First-principles data

C16H16O5S (space group P-1), F on O's site, site 2i at 0.1 0.23 0.45, in equilibrium with the phases into which the crystal would decompose | r2SCAN+rVV10 with HSE06 band edges (remark: further charges may be stable) | formation energy ΔEf with the Fermi level at the center of the bandgap: 1.05 eV
3R-MoS2(0001) surface, top layer S, then Mo, from the bulk band edges | hybrid DFT (HSE06) | CBM depth below vacuum: 4.17 eV [lab value: MoS2 (P63/mmc): electron affinity 4 eV]